## amorphous 2:1:3 indium-gallium-zinc oxide, Zn atom (bonded to 4 O; 3.86 Å from the defect) at an O vacancy (charge 0; the missing O was bonded to 2 In, 1 Ga and 1 Zn; nearest metals In at 2.3 Å, In at 2.4 Å, Zn at 2.5 Å, Ga at 3.0 Å and Zn at 3.2 Å)
HSE06 on r²SCAN geometries results
remark: such values missed their lab check; a learned potential made the glass
⁶⁷Zn C_Q: -25.8 MHz